Computed values

1. initially bare Mo(110), then modified (added H: 7.2 per nm²), recoil ejection of Mo from the surface, kick along the outward normal to the Mo atom, which has 10 Mo-Mo and 2 Mo-H bonds to the surface and lies 1.11 Å below the highest atom, 0.84 nm² cell at 0 K, one trajectory after a recoil of 8.211 eV: r²SCAN molecular dynamics atomic-sphere magnetic moment of the Mo at t = 139.39 fs 4.45 Bohr magnetons, atomic-sphere magnetic moment of the Mo at t = 178.99 fs 4.52 Bohr magnetons